Q: What does DFT-r2SCAN give for Ag segregated at the Σ9 (221)[11̄0] symmetric tilt grain boundary in fcc Cu (1 solute atom per 0.77 nm²) (remark: this method missed its lab check)?
A: The impurity segregation energy from substitutional solution in bulk copper, energetically most favourable site (negative if bound) is -0.24 eV.